Relaxed structures from a DFT study of K on Al's site in AlN (P63mc)

They can include metastable forms and reference structures, such as a clean host or a free molecule. Learned potentials proposed many of the starting structures, and made any amorphous part.

A periodic cell (Al79KN80, charge -2), relaxed in HSE06:
160
Lattice="-12.4285 0 0 6.2142 -5.3817 9.9579 -1.5536 13.4542 0" pbc="T T T"
Al -9.321 1.782 0.003
Al -4.656 4.492 0
Al -9.319 7.176 -0.001
Al -6.21 7.176 0.004
Al -3.11 7.179 0.001
Al -6.216 12.554 0.003
Al -3.105 12.555 0.001
Al -10.875 9.82 0.121
N -10.875 11.657 0.086
Al -12.463 12.58 0.119
Al -9.286 12.579 0.119
N -4.648 -0.897 1.907
N -1.565 -0.897 1.904
N -9.321 1.794 1.912
N -6.202 1.804 1.889
N -3.108 1.786 1.885
N -0.01 1.813 1.9
N -10.875 4.485 1.899
N -7.771 4.476 1.88
N -4.655 4.493 1.896
N -1.555 4.479 1.877
N -9.314 7.161 1.894
N -6.209 7.174 1.9
N -3.111 7.177 1.898
N -0.007 7.16 1.89
N -7.775 9.869 1.902
N -4.66 9.872 1.885
N -1.544 9.869 1.901
N -10.964 -0.842 2.005
N -7.679 -0.844 2.004
N -10.874 9.757 2.008
Al -10.875 11.658 2.274
Al -10.889 0.927 2.527
Al -7.751 0.926 2.527
Al -4.661 0.899 2.492
Al -1.554 0.897 2.489
Al -9.321 3.591 2.492
Al -6.215 3.59 2.472
Al -3.1 3.581 2.47
Al -0.006 3.598 2.49
Al -10.875 6.281 2.492
Al -7.768 6.265 2.476
Al -4.658 6.281 2.522
Al -1.555 6.267 2.474
Al -9.302 8.94 2.535
Al -0.018 8.939 2.532
Al -6.213 8.978 2.477
Al -3.107 8.979 2.476
Al -7.741 11.658 2.532
Al -4.66 11.66 2.495
Al -1.58 11.658 2.53
N -9.323 -1.798 4.328
N -6.241 3.575 4.345
N -3.078 3.57 4.342
N -7.787 6.259 4.348
N -1.534 6.257 4.347
N -6.208 9 4.349
N -3.113 8.999 4.349
N -6.2 -1.797 4.418
N -3.106 -1.786 4.397
N -0.013 -1.801 4.416
N -7.771 0.916 4.414
N -4.661 0.902 4.395
N -1.549 0.893 4.388
N 1.553 0.92 4.417
N -9.325 3.594 4.392
N 0.002 3.589 4.391
N -4.66 6.275 4.421
N 1.553 6.279 4.386
N -9.3 8.955 4.424
N -0.021 8.953 4.422
Al -7.787 -0.905 4.94
Al 1.57 -0.904 4.938
Al 1.553 9.877 4.945
Al -4.658 -0.893 4.993
Al -1.553 -0.898 4.993
Al -9.32 1.807 4.993
Al -6.212 1.804 5.001
Al -3.104 1.798 4.989
Al -0.005 1.799 4.988
Al -4.659 4.433 4.966
Al -7.759 4.489 4.974
Al -1.562 4.487 4.974
Al 1.552 4.49 4.982
Al -9.313 7.162 5.002
Al -6.252 7.2 4.972
Al -3.068 7.2 4.972
Al -0.009 7.161 5.001
Al -7.753 9.86 5.01
Al -4.66 9.861 4.977
Al -1.566 9.858 5.008
N -4.659 4.069 6.729
N -6.547 7.378 6.74
N -2.773 7.375 6.739
N -3.106 -3.587 6.883
N 3.104 -3.585 6.864
N -6.25 -3.515 6.899
N 0.04 -3.521 6.898
N -7.795 -0.897 6.863
N -4.655 -0.895 6.889
N -1.544 -0.908 6.892
N 1.567 -0.875 6.862
N -6.256 1.718 6.893
N -3.059 1.718 6.883
N 0.001 1.794 6.887
N 3.102 1.807 6.889
N -7.761 4.485 6.882
N -1.558 4.482 6.881
N 1.553 4.471 6.886
N -9.382 7.165 6.893
N 0.06 7.161 6.891
Al 3.099 -1.802 7.448
Al -3.11 3.522 7.449
Al 0.003 8.961 7.448
Al 3.105 8.968 7.449
Al -6.233 -1.757 7.462
Al -3.106 -1.802 7.469
Al 0.026 -1.766 7.466
Al -7.797 0.873 7.465
Al -4.656 0.9 7.462
Al -1.532 0.871 7.479
Al 1.558 0.905 7.459
Al -6.21 3.523 7.451
Al -0.009 3.589 7.47
Al 3.117 3.595 7.471
Al -7.804 6.313 7.454
Al -1.517 6.31 7.454
Al 1.553 6.263 7.485
Al -6.264 8.999 7.457
Al -3.057 8.996 7.455
K -4.661 6.26 7.622
N -4.663 -4.488 9.38
N -1.552 -4.489 9.377
N 1.554 -4.491 9.362
N 4.661 -4.486 9.364
N -6.216 -1.781 9.367
N -3.109 -1.799 9.371
N 0.008 -1.784 9.371
N 3.102 -1.797 9.359
N -4.658 0.898 9.368
N -1.546 0.893 9.377
N 1.554 0.902 9.362
N 4.65 0.894 9.37
N -6.206 3.587 9.372
N -3.115 3.586 9.37
N -0.005 3.589 9.373
N 3.113 3.593 9.374
N -7.76 6.285 9.376
N -1.561 6.284 9.376
N 1.553 6.273 9.383
Al 0.004 -3.587 9.947
Al 3.105 -3.594 9.944
Al 4.656 -0.899 9.948
Al -6.216 -3.581 9.951
Al -4.66 -0.895 9.955
Al -1.554 -0.904 9.951
Al -6.217 1.792 9.951
Al -1.57 4.492 9.957
Al 1.553 4.485 9.956
Al 4.677 4.493 9.956

A periodic cell (Al79KN80), relaxed in HSE06:
160
Lattice="-12.4285 0 0 6.2142 -5.3817 9.9579 -1.5536 13.4542 0" pbc="T T T"
Al -12.437 1.799 0.008
Al -9.321 1.785 0.019
Al -6.204 1.794 0.005
Al -4.657 4.487 0.001
Al -6.212 7.173 0.004
Al -3.108 7.175 0.002
Al -7.784 9.863 0.004
Al -1.536 9.864 0.004
Al -6.211 12.561 0.011
Al -3.11 12.562 0.009
Al -10.874 9.847 0.066
Al -12.443 12.564 0.103
Al -9.306 12.563 0.102
N -4.652 -0.894 1.906
N -1.561 -0.895 1.903
N -9.321 1.79 1.911
N -6.206 1.798 1.895
N -3.108 1.787 1.889
N -0.005 1.803 1.902
N -10.875 4.478 1.895
N -7.771 4.471 1.882
N -4.658 4.489 1.903
N -1.552 4.474 1.881
N -9.321 7.166 1.891
N -6.212 7.175 1.915
N -3.109 7.177 1.914
N 0 7.165 1.888
N -7.776 9.875 1.9
N -4.661 9.879 1.884
N -1.544 9.875 1.9
N -10.933 -0.858 1.981
N -7.709 -0.859 1.981
N -10.874 9.799 1.969
Al -10.875 11.658 2.369
Al -10.885 0.917 2.525
Al -7.756 0.918 2.525
Al -4.659 0.901 2.497
Al -1.555 0.899 2.494
Al -9.323 3.586 2.492
Al -6.217 3.586 2.479
Al -3.1 3.58 2.475
Al -0.002 3.59 2.49
Al -10.875 6.274 2.477
Al -7.782 6.261 2.455
Al -4.659 6.273 2.5
Al -1.54 6.262 2.454
Al -9.315 8.952 2.506
Al -6.216 8.99 2.457
Al -3.105 8.991 2.457
Al -0.006 8.951 2.505
Al -7.751 11.666 2.519
Al -4.66 11.668 2.493
Al -1.57 11.665 2.518
N -9.323 -1.793 4.347
N -7.793 6.261 4.344
N -1.528 6.26 4.343
N -6.215 9.005 4.346
N -3.106 9.005 4.347
N -6.206 -1.786 4.407
N -3.106 -1.786 4.395
N -0.007 -1.789 4.406
N -7.771 0.914 4.41
N -4.66 0.905 4.396
N -1.55 0.896 4.39
N 1.554 0.916 4.413
N -9.325 3.592 4.392
N -6.234 3.581 4.358
N -3.085 3.577 4.356
N 0.002 3.587 4.392
N -4.66 6.29 4.444
N 1.553 6.272 4.378
N -9.309 8.961 4.403
N -0.012 8.959 4.402
Al -6.267 7.205 4.845
Al -3.053 7.205 4.845
Al 1.553 9.878 4.946
Al -7.783 -0.895 4.953
Al -4.66 -0.887 4.986
Al -1.552 -0.892 4.987
Al 1.567 -0.895 4.952
Al -9.321 1.803 4.992
Al -6.215 1.8 4.998
Al -3.102 1.796 4.989
Al -0.003 1.796 4.988
Al -4.659 4.423 4.984
Al -7.764 4.48 4.97
Al -1.557 4.479 4.969
Al 1.553 4.483 4.978
Al -9.329 7.169 4.966
Al 0.008 7.168 4.965
Al -7.772 9.881 4.973
Al -4.661 9.873 4.957
Al -1.548 9.879 4.972
N -6.627 7.414 6.711
N -2.694 7.412 6.711
N -4.659 4.177 6.78
N -3.106 -3.607 6.874
N 3.105 -3.581 6.861
N -6.25 -3.538 6.872
N 0.039 -3.542 6.873
N -7.79 -0.897 6.867
N -4.658 -0.904 6.883
N -1.545 -0.913 6.887
N 1.565 -0.881 6.867
N -6.245 1.737 6.891
N -3.071 1.735 6.884
N 0.001 1.789 6.888
N 3.103 1.801 6.89
N -7.763 4.484 6.88
N -1.556 4.481 6.879
N 1.553 4.479 6.885
N -9.361 7.18 6.869
N 0.039 7.177 6.867
K -4.661 6.455 7.433
Al -6.235 -1.756 7.461
Al -3.107 -1.785 7.467
Al 0.027 -1.764 7.466
Al 3.102 -1.795 7.456
Al -7.788 0.881 7.47
Al -4.658 0.897 7.463
Al -1.539 0.877 7.48
Al 1.558 0.901 7.467
Al -6.2 3.537 7.465
Al -3.119 3.535 7.463
Al -0.003 3.575 7.472
Al 3.11 3.581 7.474
Al -7.873 6.246 7.497
Al -1.448 6.243 7.497
Al 1.553 6.268 7.473
Al 0.016 8.974 7.457
Al 3.092 8.98 7.457
Al -6.267 9.09 7.499
Al -3.054 9.089 7.498
N -4.663 -4.49 9.373
N -1.551 -4.491 9.372
N 1.554 -4.49 9.358
N 4.661 -4.486 9.36
N -6.216 -1.794 9.361
N -3.108 -1.808 9.364
N 0.007 -1.795 9.366
N 3.102 -1.798 9.361
N -4.659 0.889 9.365
N -1.546 0.888 9.38
N 1.554 0.899 9.372
N 4.651 0.891 9.375
N -6.212 3.582 9.374
N -3.108 3.58 9.373
N -0.004 3.588 9.375
N 3.111 3.591 9.376
N -7.764 6.284 9.374
N -1.557 6.282 9.374
N 1.553 6.281 9.367
N -4.661 6.282 9.836
Al 4.657 -0.903 9.948
Al -6.213 1.79 9.948
Al 1.553 4.488 9.949
Al 3.106 -3.591 9.952
Al -4.661 -0.901 9.953
Al -1.553 -0.908 9.95
Al -3.108 1.79 9.952

A periodic cell (Al79KN80, charge +1, net moment 1 μB), relaxed in HSE06:
160
Lattice="-12.4285 0 0 6.2142 -5.3817 9.9579 -1.5536 13.4542 0" pbc="T T T"
Al -12.436 1.798 0.01
Al -9.322 1.789 0.022
Al -6.206 1.792 0.004
Al -4.658 4.488 0.002
Al -12.425 7.168 0.002
Al -9.326 7.169 0.005
Al -6.214 7.177 0.003
Al -3.107 7.179 0.002
Al -7.778 9.872 0.014
Al -1.544 9.873 0.015
Al -6.211 12.562 0.013
Al -3.11 12.564 0.013
Al -10.875 9.859 0.087
Al -12.434 12.564 0.089
Al -9.317 12.562 0.088
N -4.655 -0.898 1.906
N -1.558 -0.898 1.905
N -9.323 1.792 1.914
N -6.21 1.79 1.895
N -3.106 1.782 1.888
N -0.004 1.801 1.904
N -10.875 4.482 1.897
N -7.776 4.475 1.882
N -4.658 4.487 1.917
N -1.547 4.478 1.88
N -9.323 7.171 1.894
N -6.213 7.176 1.916
N -3.108 7.178 1.915
N 0.002 7.171 1.893
N -7.778 9.873 1.903
N -4.661 9.877 1.884
N -1.543 9.874 1.903
N -10.92 -0.866 1.972
N -7.724 -0.869 1.971
N -10.875 9.812 1.972
Al -10.876 11.661 2.416
Al -10.883 0.912 2.521
Al -7.763 0.909 2.516
Al -4.66 0.895 2.488
Al -1.55 0.894 2.49
Al -9.326 3.586 2.49
Al -6.229 3.577 2.457
Al -3.089 3.571 2.454
Al 0.002 3.589 2.488
Al -10.875 6.275 2.483
Al -7.783 6.264 2.457
Al -4.66 6.28 2.483
Al -1.539 6.265 2.456
Al -9.315 8.956 2.514
Al -6.216 8.992 2.46
Al -3.105 8.993 2.46
Al -0.006 8.955 2.514
Al -7.756 11.666 2.516
Al -4.659 11.666 2.493
Al -1.565 11.666 2.517
N -6.24 3.57 4.349
N -3.08 3.567 4.346
N -7.791 6.262 4.347
N -1.53 6.261 4.347
N -6.214 9.002 4.349
N -3.107 9.002 4.35
N -9.324 -1.795 4.365
N -6.209 -1.789 4.406
N -3.106 -1.788 4.395
N -0.005 -1.791 4.407
N -7.776 0.906 4.406
N -4.661 0.899 4.39
N -1.546 0.891 4.389
N 1.553 0.912 4.413
N -9.324 3.591 4.394
N 0.001 3.587 4.393
N 1.553 6.273 4.381
N -9.31 8.962 4.407
N -0.011 8.961 4.407
N -4.66 6.278 4.453
Al -4.66 4.415 4.844
Al -6.271 7.21 4.848
Al -3.049 7.21 4.847
Al -7.782 -0.9 4.96
Al -4.66 -0.895 4.981
Al -1.551 -0.898 4.984
Al 1.563 -0.895 4.962
Al -9.324 1.8 4.988
Al -6.221 1.781 4.972
Al -3.097 1.778 4.965
Al -0.001 1.794 4.984
Al -7.771 4.481 4.959
Al -1.55 4.48 4.958
Al 1.552 4.484 4.974
Al -9.331 7.171 4.968
Al 0.009 7.17 4.967
Al -7.771 9.879 4.976
Al -4.661 9.874 4.961
Al -1.549 9.879 4.977
Al 1.553 9.875 4.96
N -4.661 4.036 6.72
N -6.592 7.397 6.725
N -2.726 7.398 6.725
N -3.106 -3.603 6.875
N 3.106 -3.581 6.87
N -6.241 -3.55 6.875
N 0.03 -3.549 6.878
N -7.783 -0.898 6.872
N -4.659 -0.906 6.88
N -1.548 -0.91 6.887
N 1.563 -0.881 6.875
N -6.231 1.744 6.875
N -3.086 1.742 6.869
N -0.003 1.795 6.887
N 3.107 1.804 6.889
N -7.755 4.491 6.877
N -1.565 4.489 6.876
N 1.552 4.485 6.882
N -9.357 7.181 6.869
N 0.036 7.179 6.868
K -4.657 6.274 7.361
Al -6.231 -1.767 7.464
Al -3.107 -1.788 7.469
Al 0.023 -1.767 7.471
Al 3.101 -1.794 7.462
Al -7.792 0.875 7.469
Al -4.659 0.879 7.468
Al -1.535 0.871 7.476
Al 1.557 0.902 7.47
Al -6.29 3.494 7.502
Al -3.031 3.492 7.501
Al 0.007 3.58 7.472
Al 3.099 3.584 7.473
Al -7.875 6.259 7.506
Al -1.445 6.256 7.505
Al 1.553 6.274 7.475
Al 0.013 8.977 7.462
Al 3.095 8.981 7.462
Al -6.253 9.082 7.508
Al -3.067 9.083 7.506
N -4.662 -4.487 9.379
N -1.554 -4.488 9.377
N 1.553 -4.489 9.361
N 4.663 -4.486 9.363
N -6.214 -1.794 9.362
N -3.109 -1.805 9.364
N 0.006 -1.792 9.373
N 3.103 -1.795 9.369
N -4.659 0.893 9.364
N -1.552 0.896 9.375
N 1.554 0.902 9.376
N 4.658 0.898 9.371
N -6.209 3.588 9.373
N -3.113 3.587 9.372
N -0.007 3.592 9.372
N 3.114 3.595 9.373
N -7.764 6.284 9.376
N -1.557 6.283 9.376
N 1.553 6.283 9.367
N -4.662 6.278 9.756
Al 3.107 -3.593 9.949
Al -1.557 -0.905 9.948
Al 4.662 -0.902 9.946
Al -4.661 -0.903 9.956
Al 1.553 4.492 9.951

A periodic cell (Al79KN80, charge +2), relaxed in HSE06:
160
Lattice="-12.4285 0 0 6.2142 -5.3817 9.9579 -1.5536 13.4542 0" pbc="T T T"
Al -3.118 1.803 -0.001
Al -12.51 1.894 0.025
Al -9.241 1.893 0.024
Al -7.744 4.508 0.008
Al -4.664 4.479 0.006
Al -1.574 4.512 0.001
Al -9.305 7.147 0.004
Al -3.129 7.149 0.007
Al -6.209 7.176 0.008
Al -10.835 9.747 0.017
Al -1.594 9.748 0.019
Al -4.675 9.858 0.001
Al -9.209 12.58 0.022
Al -6.214 12.563 0.002
Al -3.22 12.582 0.023
N -7.776 -0.898 1.9
N -4.66 -0.893 1.896
N -1.546 -0.897 1.901
N -9.326 1.79 1.901
N -6.22 1.784 1.894
N -3.1 1.787 1.896
N 0.004 1.793 1.902
N -10.878 4.483 1.894
N -7.766 4.486 1.907
N -4.66 4.48 1.907
N -1.553 4.486 1.896
N -9.319 7.17 1.905
N -6.212 7.177 1.913
N -3.111 7.171 1.906
N 0 7.186 1.894
N -10.878 9.873 1.896
N -7.767 9.869 1.903
N -4.661 9.871 1.904
N -1.55 9.873 1.897
N -10.875 -0.896 2.337
Al -7.765 0.9 2.508
Al -4.66 0.901 2.491
Al -1.556 0.901 2.509
Al -9.322 3.605 2.493
Al -6.213 3.58 2.482
Al -3.103 3.585 2.485
Al -0.005 3.607 2.499
Al -10.879 6.278 2.483
Al -7.762 6.279 2.497
Al -4.664 6.273 2.496
Al -1.551 6.278 2.484
Al -9.312 8.959 2.486
Al -6.214 8.967 2.494
Al -3.117 8.959 2.487
Al 0 8.966 2.506
Al -7.755 11.66 2.494
Al -4.674 11.661 2.495
Al -10.876 0.993 2.59
Al -10.795 11.613 2.588
Al -1.634 11.613 2.589
N -6.216 -1.781 4.383
N -3.105 -1.781 4.384
N -7.773 0.897 4.397
N -4.66 0.898 4.387
N -1.548 0.897 4.397
N -9.329 3.582 4.383
N -6.215 3.575 4.374
N -3.098 3.58 4.379
N -0.001 3.586 4.391
N -7.766 6.279 4.41
N -4.663 6.277 4.409
N -1.547 6.275 4.377
N 1.547 6.274 4.377
N -9.331 8.975 4.375
N -6.214 8.973 4.409
N -3.098 8.975 4.376
N 0 8.974 4.396
N -9.306 -1.803 4.451
N -0.017 -1.804 4.452
N 1.551 0.916 4.451
Al -7.768 4.464 4.949
Al -4.658 4.46 4.946
Al -9.339 7.181 4.948
Al -3.09 7.18 4.947
Al -7.755 -0.884 5.009
Al -4.66 -0.891 4.979
Al -1.567 -0.884 5.01
Al 1.552 -0.896 5.009
Al -9.31 1.803 5.009
Al -6.211 1.79 4.98
Al -3.107 1.792 4.979
Al -0.015 1.808 5.013
Al -1.554 4.485 4.974
Al 1.551 4.484 4.977
Al -6.213 7.177 4.975
Al 0 7.171 4.972
Al -1.553 9.849 5.01
Al 1.552 9.85 5.01
Al -7.785 9.88 4.952
Al -4.644 9.881 4.953
N -6.24 -3.568 6.843
N -3.081 -3.568 6.844
N -7.771 4.452 6.841
N -4.657 4.451 6.839
N -9.346 7.19 6.84
N -3.082 7.189 6.839
N 0.003 -3.591 6.899
N 3.105 -3.59 6.899
N -7.771 -0.888 6.893
N -4.66 -0.898 6.878
N -1.549 -0.889 6.894
N 1.552 -0.898 6.897
N -6.214 1.787 6.88
N -3.103 1.783 6.875
N -0.002 1.799 6.898
N 3.105 1.789 6.893
N -1.553 4.484 6.876
N 1.554 4.485 6.878
N 0 7.179 6.869
N -6.214 7.177 6.952
Al -7.821 6.246 7.337
Al -4.606 6.244 7.335
Al -6.214 9.036 7.339
Al -6.214 3.579 7.443
Al -1.542 6.277 7.448
Al 1.542 6.278 7.449
Al -6.22 -1.778 7.459
Al -3.1 -1.778 7.461
Al 0 -1.793 7.476
Al 3.105 -1.791 7.475
Al -7.769 0.903 7.476
Al -4.658 0.897 7.465
Al -1.551 0.901 7.48
Al 1.549 0.895 7.478
Al -3.097 3.571 7.452
Al 0 3.59 7.474
Al 3.097 3.577 7.461
Al -3.106 8.97 7.452
Al 0 8.964 7.473
Al 3.105 8.971 7.453
N -4.661 -4.05 9.221
N -4.294 6.065 9.217
N 4.294 6.065 9.219
N -1.567 -4.491 9.367
N 1.554 -4.488 9.372
N 4.672 -4.488 9.368
N -0.001 -1.8 9.377
N 3.107 -1.793 9.375
N -6.232 -1.742 9.359
N -3.089 -1.742 9.364
N -4.659 0.908 9.368
N -1.539 0.9 9.376
N 1.544 0.884 9.377
N 4.654 0.913 9.375
N -3.075 3.547 9.359
N 3.072 3.55 9.365
N -6.215 3.6 9.36
N 0.002 3.583 9.373
N -1.518 6.268 9.355
N 1.518 6.269 9.355
K -6.215 7.18 9.933
Al 0.01 -3.583 9.956
Al -4.662 -0.878 9.956
Al -6.215 1.784 9.954
Al -1.541 4.473 9.957

A periodic cell (Al79KN80, charge +2), relaxed in HSE06:
160
Lattice="-12.4285 0 0 6.2142 -5.3817 9.9579 -1.5536 13.4542 0" pbc="T T T"
Al -12.442 1.808 0.006
Al -9.322 1.799 0.018
Al -6.2 1.802 0.001
Al -4.657 4.49 0.005
Al -6.213 7.175 0.003
Al -3.109 7.178 0.004
Al -7.769 9.866 0.01
Al -1.552 9.868 0.011
Al -6.201 12.562 0.007
Al -3.12 12.564 0.007
Al -10.875 9.772 0.094
Al -12.509 12.608 0.097
Al -9.241 12.606 0.096
N -4.661 -0.9 1.899
N -1.551 -0.9 1.897
N -9.323 1.791 1.907
N -6.216 1.784 1.891
N -3.105 1.78 1.887
N 0.003 1.793 1.899
N -10.874 4.484 1.893
N -7.777 4.478 1.881
N -4.66 4.486 1.918
N -1.545 4.478 1.881
N -9.326 7.181 1.888
N -6.214 7.177 1.916
N -3.108 7.178 1.917
N 0.005 7.18 1.888
N -7.778 9.874 1.897
N -4.66 9.877 1.881
N -1.542 9.874 1.898
N -10.89 -0.884 1.959
N -7.753 -0.887 1.957
N -10.875 9.847 1.957
Al -10.878 0.918 2.522
Al -7.77 0.914 2.517
Al -4.659 0.895 2.485
Al -1.55 0.894 2.487
Al -9.326 3.589 2.489
Al -6.23 3.577 2.457
Al -3.089 3.572 2.454
Al 0.004 3.588 2.485
Al -10.875 6.275 2.48
Al -7.783 6.266 2.456
Al -4.66 6.279 2.483
Al -1.538 6.266 2.455
Al -9.308 8.959 2.514
Al -6.213 8.99 2.459
Al -3.107 8.991 2.46
Al -0.013 8.958 2.514
Al -10.876 11.661 2.515
Al -7.753 11.658 2.516
Al -4.659 11.665 2.489
Al -1.567 11.658 2.517
N -6.24 3.569 4.349
N -3.081 3.567 4.347
N -7.792 6.265 4.347
N -1.529 6.264 4.347
N -6.216 9.002 4.35
N -9.324 -1.795 4.403
N -6.215 -1.786 4.4
N -3.105 -1.787 4.389
N 0.002 -1.788 4.401
N -7.777 0.898 4.401
N -4.661 0.898 4.385
N -1.544 0.89 4.384
N 1.555 0.905 4.407
N -9.325 3.587 4.39
N 0.003 3.584 4.388
N 1.554 6.274 4.376
N -9.317 8.967 4.401
N -3.104 9.002 4.351
N -0.005 8.966 4.402
N -4.661 6.279 4.46
Al -4.66 4.418 4.843
Al -6.268 7.209 4.847
Al -3.053 7.208 4.847
Al -7.774 -0.895 4.983
Al -4.659 -0.895 4.977
Al -1.551 -0.896 4.98
Al 1.556 -0.89 4.986
Al -9.324 1.799 4.988
Al -6.221 1.78 4.967
Al -3.097 1.776 4.958
Al -0.001 1.793 4.981
Al -7.773 4.481 4.953
Al -1.548 4.479 4.951
Al 1.553 4.483 4.969
Al -9.332 7.171 4.962
Al 0.011 7.17 4.961
Al -7.772 9.88 4.973
Al -4.66 9.875 4.955
Al -1.547 9.88 4.975
Al 1.553 9.867 4.983
N -4.661 4.051 6.724
N -6.58 7.391 6.729
N -2.74 7.391 6.729
N -3.106 -3.599 6.872
N 3.106 -3.581 6.88
N -6.244 -3.549 6.871
N 0.033 -3.548 6.875
N -7.782 -0.897 6.881
N -4.66 -0.907 6.876
N -1.546 -0.911 6.882
N 1.562 -0.88 6.885
N -6.232 1.742 6.87
N -3.086 1.74 6.864
N -0.001 1.793 6.883
N 3.106 1.801 6.887
N -7.758 4.49 6.873
N -1.562 4.487 6.872
N 1.553 4.485 6.878
N -9.357 7.185 6.864
N 0.036 7.183 6.863
K -4.659 6.273 7.44
Al -6.229 -1.765 7.466
Al -3.106 -1.783 7.463
Al 0.022 -1.766 7.473
Al 3.101 -1.793 7.471
Al -7.793 0.876 7.472
Al -4.659 0.877 7.461
Al -1.532 0.871 7.47
Al 1.556 0.904 7.474
Al -6.295 3.49 7.485
Al -3.026 3.488 7.483
Al 0.01 3.577 7.466
Al 3.096 3.582 7.468
Al -7.88 6.256 7.488
Al -1.44 6.254 7.488
Al 1.554 6.273 7.467
Al 0.013 8.977 7.463
Al 3.095 8.981 7.464
Al -6.254 9.089 7.491
Al -3.067 9.089 7.49
N -4.659 -4.488 9.369
N -1.556 -4.489 9.367
N 1.552 -4.49 9.361
N 4.665 -4.487 9.362
N -6.213 -1.792 9.361
N -3.109 -1.803 9.36
N 0.004 -1.791 9.373
N 3.103 -1.795 9.373
N -4.659 0.896 9.359
N -1.55 0.896 9.37
N 1.554 0.903 9.379
N 4.656 0.9 9.372
N -6.209 3.592 9.363
N -3.113 3.591 9.361
N -0.007 3.591 9.367
N 3.114 3.594 9.369
N -7.761 6.282 9.366
N -1.56 6.281 9.366
N 1.554 6.28 9.36
N -4.661 6.279 9.801
Al 3.107 -3.591 9.95
Al -1.557 -0.903 9.948
Al 4.661 -0.901 9.948
Al 1.553 4.488 9.948
Al -4.66 -0.901 9.954
Al -6.214 1.777 9.956
Al -3.106 1.777 9.956

A periodic cell (Al79KN80), relaxed in HSE06:
160
Lattice="-12.4285 0 0 6.2142 -5.3817 9.9579 -1.5536 13.4542 0" pbc="T T T"
Al -12.431 1.802 0.003
Al -9.31 1.788 0.009
Al -4.653 4.493 0
Al -12.425 7.169 0.003
Al -9.322 7.174 0.002
Al -6.208 7.18 0.001
Al -7.771 9.884 0.002
Al -1.538 9.874 0.014
Al -6.21 12.559 0
Al -3.105 12.564 0.01
Al -10.869 9.85 0.103
Al -12.436 12.573 0.104
Al -9.305 12.569 0.067
N -4.646 -0.898 1.901
N -1.553 -0.897 1.903
N -9.322 1.795 1.909
N -6.203 1.796 1.888
N -3.1 1.784 1.884
N -0.002 1.807 1.9
N -10.874 4.486 1.894
N -7.773 4.478 1.879
N -4.653 4.492 1.911
N -1.546 4.484 1.877
N -9.322 7.171 1.892
N -6.21 7.177 1.911
N -3.107 7.179 1.899
N -0.004 7.17 1.891
N -7.776 9.872 1.898
N -4.653 9.875 1.883
N -1.542 9.871 1.903
N -10.932 -0.858 1.983
N -7.71 -0.862 1.967
N -10.876 9.795 1.983
Al -10.871 11.663 2.369
Al -10.883 0.919 2.521
Al -7.758 0.912 2.504
Al -4.656 0.896 2.479
Al -1.546 0.896 2.487
Al -9.324 3.589 2.485
Al -6.223 3.581 2.451
Al -3.086 3.575 2.452
Al 0.001 3.595 2.487
Al -10.879 6.279 2.485
Al -7.779 6.267 2.455
Al -4.651 6.286 2.497
Al -1.551 6.271 2.475
Al -9.309 8.954 2.517
Al -6.212 8.993 2.457
Al -3.103 8.981 2.479
Al -0.011 8.95 2.526
Al -7.75 11.668 2.507
Al -4.655 11.664 2.49
Al -1.567 11.661 2.526
N -9.323 -1.796 4.346
N -6.238 3.569 4.342
N -3.076 3.566 4.341
N -7.794 6.265 4.344
N -6.213 9.005 4.344
N -6.204 -1.788 4.401
N -3.102 -1.787 4.392
N -0.006 -1.797 4.411
N -7.774 0.908 4.398
N -4.656 0.899 4.384
N -1.542 0.892 4.386
N 1.555 0.915 4.412
N -9.323 3.594 4.389
N 0.003 3.589 4.389
N -4.67 6.273 4.441
N -1.542 6.262 4.354
N 1.547 6.277 4.38
N -9.308 8.963 4.409
N -3.111 8.992 4.357
N -0.016 8.958 4.415
Al -4.654 4.423 4.841
Al -6.263 7.211 4.846
Al -7.783 -0.902 4.944
Al -4.655 -0.896 4.978
Al -1.548 -0.899 4.986
Al 1.565 -0.899 4.954
Al -9.32 1.802 4.982
Al -6.218 1.781 4.963
Al -3.094 1.781 4.962
Al 0.001 1.799 4.985
Al -7.766 4.485 4.952
Al -1.551 4.488 4.967
Al 1.553 4.489 4.973
Al -9.335 7.171 4.969
Al -3.057 7.207 4.985
Al -0.008 7.167 4.991
Al -7.767 9.879 4.975
Al -4.654 9.869 4.969
Al -1.561 9.866 5.002
Al 1.548 9.877 4.954
N -4.652 4.001 6.705
N -6.617 7.419 6.711
N -2.851 7.328 6.782
N -3.102 -3.59 6.876
N 3.105 -3.58 6.866
N -6.241 -3.545 6.874
N 0.03 -3.532 6.893
N -7.784 -0.9 6.861
N -4.653 -0.904 6.878
N -1.544 -0.9 6.886
N 1.566 -0.875 6.869
N -6.232 1.733 6.867
N -3.08 1.743 6.868
N 0.002 1.801 6.886
N 3.112 1.806 6.883
N -7.745 4.494 6.872
N -1.552 4.488 6.877
N 1.563 4.484 6.879
N -9.362 7.182 6.869
N 0.048 7.171 6.882
K -4.815 6.18 7.437
Al -6.228 -1.764 7.457
Al -3.096 -1.794 7.466
Al 0.024 -1.771 7.469
Al 3.1 -1.795 7.455
Al -7.791 0.87 7.461
Al -4.653 0.879 7.463
Al -1.529 0.877 7.474
Al 1.559 0.905 7.463
Al -6.284 3.479 7.492
Al -3.018 3.502 7.492
Al 0.008 3.594 7.47
Al 3.106 3.587 7.468
Al -7.881 6.267 7.498
Al -1.526 6.315 7.466
Al 1.545 6.275 7.477
Al -3.06 8.985 7.467
Al 0.001 8.97 7.452
Al 3.094 8.982 7.456
Al -6.24 9.088 7.498
N -4.659 -4.485 9.376
N -1.548 -4.48 9.377
N 1.559 -4.486 9.36
N 4.667 -4.484 9.36
N -6.212 -1.789 9.357
N -3.107 -1.798 9.364
N 0.011 -1.781 9.374
N 3.108 -1.791 9.364
N -4.658 0.897 9.361
N -1.549 0.901 9.373
N 1.558 0.906 9.368
N 4.661 0.899 9.361
N -6.202 3.59 9.365
N -3.11 3.591 9.368
N 0.001 3.593 9.372
N 3.122 3.596 9.365
N -7.755 6.286 9.371
N -1.548 6.285 9.375
N 1.565 6.28 9.371
N -4.662 6.277 9.839
Al 0.007 -3.588 9.945
Al 3.108 -3.591 9.943
Al -1.553 -0.901 9.945
Al 4.664 -0.897 9.944
Al -4.658 -0.899 9.953
Al 3.111 1.799 9.955
Al 1.561 4.492 9.952
